Computed values

Mn2SrF6(010) surface (No. 12), film thickness 4.1 Å by DFT-r2SCAN (remark: not the ground state) -> net moment 1.1 μB/atom